Relaxed structures from a DFT study of these cases:
- an N vacancy with added H near the interface of HfO2 on GaN(0001)
- an N vacancy near the interface of HfO2 on GaN(0001)

They can include metastable forms and reference structures, such as a clean host or a free molecule. Learned potentials proposed many of the starting structures, and made any amorphous part.

A periodic cell (Ga75H5Hf36N74O73, charge +2), relaxed in r2SCAN:
263
Lattice="11.4785 0 0 -0.4415 11.47 0 0.3635 -0.1144 23.3649" pbc="T T T"
N 8.917 2.646 0.043
N 6.717 0.454 0.069
N 0.578 1.677 0.128
N 5.759 3.461 0.054
N 2.553 4.05 0.132
N 10.939 4.761 0.134
N 4.847 6.447 0.15
N 10.261 7.894 0.069
N 0.985 10.297 0.109
N 1.834 7.078 0.248
N 7.009 8.668 0.203
N 4.151 9.383 0.2
N 3.647 1.039 0.316
N 7.993 5.676 0.265
N 9.331 10.975 0.291
Ga 0.534 8.478 0.733
Ga 8.835 9.113 0.699
Ga 8.48 0.887 0.786
Ga 5.383 1.686 0.831
Ga 10.697 2.96 0.801
Ga 7.533 3.832 0.783
Ga 4.358 4.626 0.752
Ga 1.216 5.299 0.844
Ga 9.814 6.144 0.83
Ga 5.84 10.117 0.845
Ga 2.789 10.649 0.761
Ga 2.234 2.259 0.906
Ga 0.101 -0.003 0.951
Ga 6.631 6.893 0.965
Ga 3.547 7.67 0.972
N 8.454 0.796 2.744
N 4.424 4.61 2.739
N 0.494 8.433 2.727
N 8.873 9.171 2.706
N 5.361 1.579 2.773
N 2.254 2.294 2.833
N 10.656 3.034 2.78
N 7.554 3.845 2.754
N 1.33 5.348 2.794
N 9.757 6.133 2.784
N 5.812 10.008 2.793
N 2.719 10.71 2.75
N 0.054 -0.006 2.854
N 6.648 6.886 2.861
N 3.565 7.661 2.877
Ga 6.693 0.313 3.42
Ga 3.597 1.021 3.414
Ga 8.884 2.566 3.417
Ga 5.777 3.363 3.406
Ga 2.676 4.091 3.425
Ga 11.056 4.827 3.43
Ga 8.003 5.613 3.443
Ga 1.77 7.138 3.426
Ga 10.202 7.927 3.389
Ga 7.125 8.7 3.412
Ga 4.044 9.467 3.425
Ga 0.962 10.187 3.419
Ga 9.301 10.945 3.4
Ga 0.486 1.787 3.471
Ga 4.877 6.36 3.459
N 6.681 0.268 5.366
N 3.581 1.022 5.372
N 0.48 1.787 5.416
N 8.876 2.549 5.383
N 5.776 3.33 5.365
N 2.68 4.083 5.383
N 11.069 4.834 5.393
N 7.991 5.605 5.396
N 4.894 6.361 5.402
N 1.789 7.13 5.396
N 10.19 7.903 5.359
N 7.115 8.666 5.372
N 4.029 9.435 5.377
N 0.93 10.189 5.377
N 9.308 10.946 5.36
Ga 11.511 -0.008 6.004
Ga 8.445 0.755 6.013
Ga 5.353 1.533 5.991
Ga 2.253 2.297 6.021
Ga 7.545 3.817 6.017
Ga 4.44 4.58 6.026
Ga 1.352 5.337 6.032
Ga 9.759 6.121 6.021
Ga 6.662 6.886 6.021
Ga 3.572 7.648 5.993
Ga 0.461 8.412 6.008
Ga 8.874 9.171 6.027
Ga 5.798 9.947 5.995
Ga 2.697 10.704 5.995
Ga 10.634 3.06 6.052
N 5.361 1.504 7.941
N 5.792 9.925 7.944
N 2.688 10.686 7.945
N 11.506 -0.007 7.964
N 8.448 0.723 7.971
N 2.252 2.295 7.983
N 10.64 3.056 8.026
N 7.54 3.794 7.979
N 4.426 4.564 7.978
N 1.353 5.339 8.017
N 9.753 6.104 7.984
N 6.65 6.871 7.991
N 3.574 7.63 7.968
N 0.446 8.402 7.981
N 8.874 9.16 7.994
Ga 3.591 1.006 8.548
Ga 1.794 7.141 8.494
Ga 6.679 0.223 8.593
Ga 0.495 1.758 8.615
Ga 8.863 2.5 8.595
Ga 5.752 3.289 8.583
Ga 7.987 5.588 8.59
Ga 4.883 6.329 8.601
Ga 7.105 8.668 8.628
Ga 4.033 9.429 8.558
Ga 0.913 10.198 8.562
Ga 2.677 4.069 8.679
Ga 11.066 4.853 8.684
Ga 10.161 7.872 8.655
Ga 9.326 10.932 8.658
N 6.688 0.186 10.547
N 3.62 0.976 10.48
N 5.731 3.273 10.527
N 7.955 5.562 10.543
O 1.819 7.269 10.454
N 4.027 9.412 10.514
N 0.912 10.199 10.51
N 0.515 1.748 10.599
N 8.85 2.452 10.572
N 4.837 6.298 10.594
N 10.168 7.834 10.637
N 7.098 8.664 10.584
N 9.349 10.914 10.641
N 2.666 4.052 10.662
N 11.048 4.847 10.668
Ga 7.505 3.756 11.039
Ga 5.381 1.478 11.142
Ga 10.623 3.023 11.082
Ga 6.651 6.871 11.093
Ga 3.606 7.651 11.061
Ga 0.41 8.473 11.113
Ga 2.69 10.692 11.075
Ga 8.415 0.649 11.226
Ga 2.325 2.214 11.153
Ga 11.548 -0.028 11.277
Ga 4.442 4.495 11.334
Ga 5.765 9.926 11.273
Ga 9.659 6.07 11.359
Ga 8.851 9.136 11.363
Ga 1.345 5.279 11.519
O 10.535 2.771 12.949
O 7.467 3.6 12.899
O 6.483 6.848 12.936
H 8.862 9.178 12.915
O 2.699 10.611 12.924
O 5.432 1.259 12.95
O 2.488 1.834 13.009
O 3.417 7.953 13.021
O 0.662 8.563 12.971
H 3.218 8.94 13.005
O 5.605 9.832 13.127
O 0.388 0.007 13.155
O 8.307 0.565 13.192
O 4.676 4.293 13.195
O 9.141 6.098 13.171
Hf 8.779 2.425 13.943
Hf 1.44 6.929 13.878
Hf 0.67 1.972 13.987
Hf 3.978 0.77 14.062
Hf 6.672 5.124 14.065
Hf 5.375 8.072 14.204
Hf 1.134 10.139 14.336
O 11.449 5.879 14.63
O 1.593 3.615 14.681
O 5.003 6.169 14.746
Hf 7.055 11.058 14.865
O 7.017 8.942 14.964
O 8.695 4.102 15.092
Hf 3.913 4.414 15.138
Hf 9.471 6.045 15.101
O 2.535 5.955 15.274
O 10.337 1.867 15.356
O 1.47 8.247 15.422
O 2.821 10.686 15.354
O 5.599 0.294 15.537
O 1.334 0.92 15.555
O 3.952 2.268 15.587
O 7.764 1.649 15.659
O 5.909 4.004 15.708
O 7.499 6.309 15.681
O 11.248 10.004 15.776
O 4.274 8.457 16.003
O 8.678 10.664 15.998
Hf 0.818 4.719 16.204
O 9.747 7.735 16.374
Hf 11.028 0.218 16.681
Hf 7.91 8.726 16.732
Hf 5.96 2.1 16.777
O 10.209 4.928 16.819
Hf 4.194 10.368 16.841
Hf 2.966 7.157 16.924
Hf 9.315 2.981 16.967
O 2.644 4.136 17.001
O 4.543 5.657 17.127
O 6.313 10.136 17.06
Hf 2.438 2.005 17.166
O 0.316 3.08 17.25
Hf 0.06 8.521 17.207
O 0.83 6.44 17.34
Hf 6.61 5.442 17.433
O 7.463 3.444 17.587
O 3.596 0.414 17.837
O 2.088 8.868 17.844
O 9.891 1.355 18.047
O 6.748 7.48 17.963
O 1.028 0.838 18.06
O 4.392 2.716 18.211
O 10.669 10.139 18.171
O 6.183 0.843 18.363
O 8.466 5.912 18.63
Hf 10.401 5.715 18.744
O 8.23 9.449 18.679
Hf 3.716 4.628 18.812
O 4.499 9.749 18.807
O 3.087 6.65 18.931
O 10.847 7.65 19.093
Hf 6.441 10.484 19.129
Hf 11.555 2.232 19.219
O 5.767 4.861 19.236
O 2.013 3.194 19.324
O 10.138 3.759 19.331
Hf 4.378 0.984 19.713
Hf 2.917 8.83 19.709
Hf 7.81 7.527 19.803
Hf 9.722 10.414 19.916
O 8.409 0.089 20.386
O 11.35 0.571 20.447
O 2.518 10.649 20.439
O 6.476 8.912 20.508
O 5.578 2.405 20.739
O 5.798 -0.048 20.756
O 10.012 5.896 20.913
O 9.146 8.614 20.9
O 3.874 4.645 20.97
O 4.1 7.815 21.036
O 1.522 7.902 20.953
O 2.844 1.537 21.122
O 1.32 5.257 21.054
O 11.567 2.922 21.228
O 7.951 3.399 21.164
Hf 6.107 4.326 21.164
O 6.855 6.39 21.217
O 11.265 9.785 21.15
Hf 10.978 7.754 21.269
Hf 7.175 1.262 21.465
Hf 2.05 3.405 21.504
Hf 9.939 3.963 21.592
Hf 2.747 6.429 21.643
Hf 1.045 11.35 21.578
Hf 5.761 8.043 22.14
H 8.223 5.796 22.64
H 9.771 10.912 22.642
H 3.971 1.024 22.666

A periodic cell (Ga75H5Hf36N74O73, charge +2), relaxed in r2SCAN:
263
Lattice="11.4785 0 0 -0.4415 11.47 0 0.3635 -0.1144 23.3649" pbc="T T T"
N 8.923 2.634 0.044
N 6.721 0.447 0.071
N 0.58 1.661 0.131
N 5.764 3.451 0.053
N 2.554 4.037 0.127
N 10.946 4.749 0.127
N 4.85 6.438 0.15
N 10.26 7.886 0.074
N 0.986 10.287 0.113
N 1.833 7.065 0.231
N 7.01 8.662 0.205
N 4.152 9.376 0.205
N 3.651 1.028 0.323
N 7.995 5.669 0.267
N 9.332 10.965 0.295
Ga 4.36 4.617 0.748
Ga 0.537 8.466 0.731
Ga 8.834 9.105 0.704
Ga 8.482 0.878 0.79
Ga 5.386 1.678 0.833
Ga 10.703 2.948 0.803
Ga 7.537 3.824 0.782
Ga 1.222 5.29 0.839
Ga 9.817 6.132 0.827
Ga 5.84 10.111 0.847
Ga 2.79 10.64 0.764
Ga 2.237 2.248 0.907
Ga 6.632 6.886 0.965
Ga 3.544 7.659 0.965
Ga -0.34 11.453 0.958
N 8.453 0.792 2.748
N 4.424 4.605 2.735
N 0.494 8.427 2.726
N 8.872 9.166 2.71
N 5.361 1.575 2.775
N 2.253 2.29 2.833
N 10.657 3.029 2.78
N 7.554 3.84 2.752
N 1.331 5.343 2.79
N 9.757 6.126 2.782
N 5.811 10.005 2.795
N 2.718 10.706 2.753
N 0.054 -0.012 2.859
N 6.647 6.883 2.861
N 3.562 7.656 2.872
Ga 6.692 0.309 3.424
Ga 3.597 1.017 3.416
Ga 8.883 2.563 3.417
Ga 5.776 3.36 3.406
Ga 2.676 4.087 3.424
Ga 11.058 4.823 3.428
Ga 8.001 5.609 3.44
Ga 1.77 7.132 3.426
Ga 10.202 7.921 3.387
Ga 7.121 8.696 3.412
Ga 4.043 9.461 3.422
Ga 0.963 10.181 3.421
Ga 9.299 10.942 3.402
Ga 0.487 1.783 3.473
Ga 4.875 6.356 3.457
N 6.676 0.268 5.37
N 3.579 1.022 5.374
N 0.479 1.787 5.417
N 8.872 2.55 5.382
N 5.772 3.332 5.364
N 2.677 4.083 5.381
N 11.067 4.832 5.389
N 7.984 5.606 5.392
N 4.89 6.363 5.4
N 1.787 7.129 5.396
N 10.187 7.902 5.359
N 7.109 8.667 5.372
N 4.026 9.435 5.374
N 0.93 10.188 5.38
N 9.305 10.948 5.361
Ga 11.51 -0.008 6.002
Ga 8.441 0.757 6.012
Ga 5.349 1.538 5.994
Ga 2.252 2.299 6.024
Ga 7.539 3.818 6.016
Ga 4.436 4.583 6.027
Ga 1.349 5.337 6.031
Ga 9.753 6.116 6.013
Ga 6.657 6.887 6.021
Ga 3.57 7.651 5.993
Ga 0.46 8.412 6.008
Ga 8.868 9.173 6.019
Ga 5.791 9.948 5.999
Ga 2.699 10.704 5.998
Ga 10.63 3.06 6.051
N 5.355 1.516 7.944
N 2.691 10.69 7.948
N 11.506 -0.003 7.963
N 8.444 0.729 7.969
N 2.249 2.301 7.986
N 10.633 3.058 8.024
N 7.53 3.801 7.978
N 4.419 4.573 7.977
N 1.346 5.342 8.015
N 9.741 6.099 7.973
N 6.643 6.88 7.992
N 3.57 7.64 7.964
N 0.444 8.406 7.987
N 8.866 9.168 7.986
N 5.781 9.93 7.951
Ga 1.798 7.14 8.49
Ga 6.671 0.231 8.587
Ga 3.588 1.01 8.556
Ga 0.493 1.766 8.614
Ga 8.852 2.509 8.594
Ga 5.742 3.303 8.59
Ga 7.974 5.593 8.591
Ga 4.87 6.339 8.609
Ga 10.144 7.868 8.622
Ga 7.097 8.677 8.625
Ga 4.025 9.428 8.584
Ga 0.919 10.212 8.557
Ga 9.325 10.939 8.648
Ga 2.673 4.078 8.686
Ga 11.057 4.856 8.679
N 6.68 0.203 10.537
N 3.614 0.981 10.486
N 5.717 3.297 10.536
N 7.935 5.576 10.546
O 1.812 7.28 10.453
N 4.021 9.414 10.544
N 0.919 10.205 10.515
N 0.511 1.755 10.595
N 8.834 2.465 10.571
N 4.823 6.318 10.581
N 10.15 7.828 10.603
N 7.097 8.684 10.588
N 9.35 10.922 10.631
N 2.655 4.072 10.668
N 11.026 4.85 10.66
Ga 0.404 8.461 10.985
Ga 5.375 1.497 11.133
Ga 10.613 3.025 11.075
Ga 7.489 3.77 11.055
Ga 6.626 6.889 11.085
Ga 2.696 10.695 11.117
Ga 8.41 0.659 11.211
Ga 2.324 2.232 11.152
Ga 3.595 7.661 11.152
Ga 11.549 -0.019 11.278
Ga 4.428 4.529 11.35
Ga 8.851 9.145 11.324
Ga 5.758 9.951 11.274
Ga 9.64 6.067 11.352
Ga 1.306 5.283 11.539
O 5.461 1.322 12.947
O 10.527 2.777 12.939
O 7.471 3.65 12.921
O 6.43 6.911 12.924
H 9.002 9.147 12.89
O 2.494 1.909 13.008
O 3.359 7.712 13.023
O 0.394 8.569 12.968
O 2.634 10.743 12.954
O 0.374 0.022 13.146
O 5.631 9.914 13.133
O 8.315 0.562 13.158
O 4.666 4.377 13.223
O 9.125 6.14 13.172
H 10.917 8.581 13.181
Hf 8.764 2.429 13.935
Hf 1.614 6.956 13.878
Hf 4.002 0.832 14.047
Hf 0.66 1.982 13.967
Hf 6.718 5.233 14.062
Hf 5.194 8.108 14.153
Hf 1.21 10.277 14.429
O 0.034 5.925 14.633
O 1.576 3.59 14.727
O 5.087 6.219 14.832
Hf 7.02 11.02 14.783
O 6.905 8.914 14.96
O 8.802 4.097 15.092
Hf 9.548 6.048 15.101
Hf 3.982 4.432 15.181
O 10.353 1.838 15.341
O 2.576 5.955 15.294
O 1.498 8.316 15.354
O 2.888 10.758 15.39
O 5.634 0.307 15.533
O 1.346 0.836 15.485
O 7.779 1.653 15.625
O 3.979 2.294 15.596
O 5.97 4.022 15.706
O 7.578 6.305 15.707
O 11.213 9.975 15.749
O 8.642 10.619 15.937
O 4.234 8.484 16.018
Hf 0.836 4.741 16.204
O 9.755 7.748 16.355
Hf 10.985 0.189 16.643
Hf 7.868 8.694 16.682
Hf 6.021 2.101 16.763
O 10.24 4.973 16.847
Hf 9.374 2.996 16.942
Hf 4.232 10.389 16.872
O 2.649 4.141 17.02
Hf 2.974 7.156 16.973
O 4.555 5.633 17.142
O 6.309 10.108 17.086
Hf 2.46 2.007 17.172
O 0.288 3.105 17.247
Hf 0.053 8.519 17.195
O 0.889 6.485 17.318
Hf 6.638 5.425 17.425
O 7.512 3.436 17.58
O 3.587 0.42 17.866
O 2.082 8.868 17.855
O 1.006 0.838 17.984
O 9.886 1.342 18.023
O 6.736 7.457 17.957
O 4.421 2.717 18.202
O 10.664 10.131 18.157
O 6.18 0.824 18.343
O 8.468 5.898 18.657
O 8.229 9.425 18.663
Hf 3.744 4.606 18.817
Hf 10.398 5.704 18.78
O 4.496 9.756 18.834
O 3.117 6.645 18.959
O 10.846 7.64 19.088
Hf 6.454 10.476 19.136
Hf 11.557 2.208 19.198
O 5.792 4.846 19.234
O 2.041 3.107 19.297
O 10.15 3.741 19.349
Hf 4.392 0.994 19.719
Hf 2.909 8.842 19.723
Hf 7.797 7.531 19.784
Hf 9.722 10.398 19.903
O 8.42 0.082 20.381
O 11.366 0.551 20.416
O 6.47 8.91 20.51
O 2.504 10.645 20.456
O 5.601 2.405 20.732
O 5.81 -0.043 20.758
O 10.036 5.878 20.937
O 1.508 7.883 20.945
O 9.14 8.603 20.891
O 3.893 4.627 20.97
O 1.346 5.22 20.993
O 4.088 7.826 21.056
O 2.872 1.523 21.15
O 11.59 2.892 21.221
O 7.966 3.395 21.171
Hf 6.128 4.327 21.165
O 6.853 6.391 21.215
O 11.253 9.783 21.165
Hf 10.967 7.755 21.277
Hf 7.188 1.261 21.468
Hf 2.066 3.382 21.497
Hf 9.962 3.939 21.594
Hf 2.745 6.415 21.618
Hf 1.038 11.35 21.591
Hf 5.763 8.035 22.142
H 8.233 5.785 22.641
H 9.772 10.897 22.646
H 3.973 1.013 22.673

A periodic cell (Ga75H5Hf36N74O73, charge +2), relaxed in r2SCAN:
263
Lattice="11.4785 0 0 -0.4415 11.47 0 0.3635 -0.1144 23.3649" pbc="T T T"
N 8.924 2.657 0.047
N 6.721 0.464 0.057
N 0.583 1.691 0.129
N 5.76 3.477 0.057
N 2.554 4.056 0.137
N 10.945 4.77 0.129
N 10.262 7.904 0.065
N 0.985 10.308 0.1
N 4.852 6.455 0.151
N 1.835 7.084 0.233
N 7.01 8.677 0.199
N 4.153 9.394 0.196
N 3.65 1.051 0.314
N 7.996 5.686 0.263
N 9.333 10.986 0.28
Ga 4.357 4.638 0.75
Ga 0.537 8.486 0.72
Ga 8.836 9.124 0.686
Ga 2.791 10.661 0.747
Ga 8.482 0.899 0.777
Ga 5.387 1.698 0.82
Ga 10.7 2.972 0.8
Ga 7.537 3.842 0.778
Ga 1.219 5.31 0.838
Ga 9.818 6.152 0.821
Ga 5.84 10.128 0.832
Ga 0.102 0.008 0.942
Ga 2.238 2.268 0.91
Ga 6.632 6.902 0.961
Ga 3.547 7.68 0.957
N 8.451 0.808 2.737
N 7.551 3.854 2.749
N 4.421 4.621 2.738
N 0.491 8.443 2.715
N 8.874 9.183 2.694
N 2.714 10.725 2.739
N 0.051 0.007 2.846
N 5.359 1.591 2.766
N 2.251 2.306 2.836
N 10.654 3.046 2.781
N 1.328 5.358 2.788
N 9.757 6.142 2.777
N 5.811 10.023 2.78
N 6.648 6.897 2.858
N 3.56 7.673 2.866
Ga 6.69 0.326 3.412
Ga 3.595 1.032 3.408
Ga 8.88 2.578 3.41
Ga 5.773 3.375 3.399
Ga 2.673 4.105 3.422
Ga 11.056 4.839 3.428
Ga 8.005 5.621 3.431
Ga 4.874 6.373 3.448
Ga 1.763 7.147 3.413
Ga 10.199 7.937 3.377
Ga 7.124 8.717 3.393
Ga 4.041 9.482 3.4
Ga 0.958 10.196 3.406
Ga 9.298 10.957 3.388
Ga 0.482 1.798 3.467
N 4.022 9.457 5.349
N 9.302 10.959 5.348
N 6.672 0.282 5.362
N 3.573 1.036 5.37
N 0.472 1.798 5.414
N 8.865 2.562 5.379
N 5.766 3.344 5.363
N 2.674 4.097 5.383
N 11.066 4.845 5.394
N 7.99 5.609 5.384
N 4.888 6.379 5.396
N 1.773 7.137 5.381
N 10.181 7.912 5.35
N 7.113 8.688 5.352
N 0.922 10.196 5.364
Ga 11.505 -0.002 5.991
Ga 8.44 0.766 6.002
Ga 5.345 1.548 5.987
Ga 2.244 2.312 6.016
Ga 10.622 3.072 6.045
Ga 7.532 3.827 6.015
Ga 4.433 4.595 6.017
Ga 1.347 5.349 6.037
Ga 9.754 6.131 6.017
Ga 6.672 6.905 5.981
Ga 3.552 7.677 5.952
Ga 0.451 8.421 6.001
Ga 8.871 9.185 6.014
Ga 5.787 9.957 5.978
Ga 2.687 10.713 5.98
N 11.497 -0.003 7.949
N 5.347 1.523 7.944
N 6.673 6.899 7.942
N 3.541 7.675 7.911
N 5.774 9.93 7.93
N 2.669 10.695 7.928
N 8.44 0.733 7.96
N 2.237 2.316 7.985
N 10.616 3.066 8.019
N 7.511 3.802 7.986
N 4.421 4.603 7.986
N 1.351 5.343 8.034
N 9.743 6.108 7.982
N 0.432 8.406 7.975
N 8.873 9.173 7.982
Ga 3.569 1.008 8.523
Ga 4.884 6.417 8.466
Ga 1.788 7.154 8.497
Ga 6.672 0.225 8.564
Ga 0.469 1.764 8.589
Ga 8.838 2.509 8.595
Ga 5.723 3.312 8.595
Ga 7.973 5.595 8.581
Ga 7.105 8.688 8.607
Ga 4.012 9.446 8.56
Ga 0.899 10.202 8.56
Ga 2.684 4.083 8.692
Ga 11.052 4.857 8.686
Ga 10.15 7.876 8.653
Ga 9.319 10.942 8.65
N 3.586 0.964 10.448
N 4.864 6.548 10.423
O 1.807 7.272 10.446
N 6.696 0.152 10.516
N 7.925 5.553 10.537
N 4.006 9.439 10.519
N 0.891 10.191 10.506
N 0.449 1.726 10.568
N 8.805 2.454 10.57
N 5.698 3.234 10.562
H 4.609 5.592 10.632
N 10.15 7.825 10.641
N 7.106 8.679 10.562
N 9.332 10.914 10.632
N 2.655 4.006 10.704
N 11.017 4.833 10.669
Ga 5.372 1.37 11.089
Ga 2.229 2.132 11.115
Ga 10.579 3.013 11.083
Ga 7.474 3.757 11.078
Ga 6.676 6.902 11.085
Ga 0.399 8.458 11.113
Ga 2.664 10.687 11.096
Ga 8.403 0.646 11.229
Ga 3.539 7.723 11.156
Ga 11.521 -0.049 11.287
Ga 5.757 9.909 11.266
Ga 9.631 6.063 11.371
Ga 8.844 9.143 11.358
Ga 1.289 5.254 11.562
Ga 4.295 3.887 11.675
O 5.355 1.346 12.905
O 10.507 2.753 12.941
O 7.443 3.613 12.933
O 6.405 6.843 12.899
H 8.843 9.181 12.91
O 2.635 10.785 12.922
O 2.475 1.94 12.977
O 3.428 7.617 13.013
O 0.695 8.55 12.955
O 5.606 9.863 13.112
O 0.379 0.016 13.15
O 8.269 0.567 13.171
O 9.054 6.075 13.181
O 4.676 4.301 13.353
Hf 1.596 6.952 13.844
Hf 0.659 1.986 13.989
Hf 8.757 2.413 13.963
Hf 3.954 0.814 14.08
Hf 6.779 5.212 14.105
Hf 5.202 8.067 14.143
Hf 1.177 10.116 14.293
O 0.029 5.906 14.619
O 1.544 3.616 14.701
Hf 7.034 10.989 14.834
O 5.14 6.186 14.857
O 6.915 8.89 14.947
O 8.751 4.107 15.094
Hf 9.566 6.06 15.101
O 10.343 1.844 15.349
Hf 4.006 4.456 15.323
O 2.582 5.953 15.321
O 2.837 10.686 15.343
O 1.472 8.239 15.422
O 5.602 0.299 15.515
O 1.377 0.953 15.548
O 3.987 2.305 15.617
O 7.772 1.638 15.659
O 7.604 6.333 15.742
O 11.284 10.031 15.749
O 6.009 4.022 15.771
O 8.662 10.6 15.939
O 4.229 8.449 16.003
Hf 0.832 4.737 16.197
O 9.775 7.761 16.344
Hf 11.04 0.216 16.659
Hf 7.868 8.652 16.675
Hf 6.017 2.087 16.782
O 10.234 4.959 16.827
Hf 4.197 10.366 16.827
Hf 9.364 2.992 16.967
O 2.641 4.128 17.034
Hf 2.943 7.163 16.972
O 6.309 10.119 17.038
Hf 2.447 1.999 17.171
O 4.549 5.623 17.161
Hf 0.059 8.54 17.175
O 0.294 3.1 17.256
O 0.843 6.457 17.364
Hf 6.656 5.416 17.458
O 7.522 3.421 17.628
O 3.604 0.411 17.836
O 2.081 8.874 17.862
O 1.028 0.841 18.045
O 9.901 1.348 18.039
O 6.725 7.457 17.978
O 10.671 10.149 18.143
O 4.409 2.711 18.23
O 6.199 0.83 18.361
O 8.492 5.916 18.63
O 8.234 9.416 18.644
Hf 3.729 4.606 18.844
Hf 10.437 5.727 18.751
O 4.503 9.74 18.796
O 3.101 6.64 18.967
O 10.83 7.67 19.09
Hf 6.452 10.46 19.103
Hf 11.556 2.229 19.216
O 5.787 4.844 19.25
O 2.019 3.172 19.332
O 10.153 3.768 19.342
Hf 4.39 0.984 19.71
Hf 2.92 8.848 19.719
Hf 7.826 7.529 19.788
Hf 9.724 10.406 19.887
O 8.416 0.071 20.359
O 11.347 0.569 20.436
O 2.523 10.661 20.439
O 6.483 8.909 20.497
O 5.807 -0.061 20.743
O 5.59 2.396 20.748
O 10.023 5.904 20.917
O 1.517 7.9 20.944
O 9.143 8.63 20.902
O 3.887 4.638 20.986
O 1.328 5.243 21.032
O 2.855 1.537 21.131
O 4.097 7.833 21.05
O 11.271 9.791 21.133
O 11.568 2.91 21.233
O 7.962 3.394 21.167
Hf 6.124 4.321 21.178
O 6.864 6.393 21.216
Hf 10.974 7.769 21.265
Hf 7.184 1.244 21.442
Hf 2.046 3.395 21.514
Hf 9.946 3.967 21.581
Hf 2.747 6.427 21.621
Hf 1.041 11.358 21.571
Hf 5.773 8.041 22.127
H 8.227 5.805 22.638
H 9.771 10.924 22.631
H 3.966 1.042 22.664
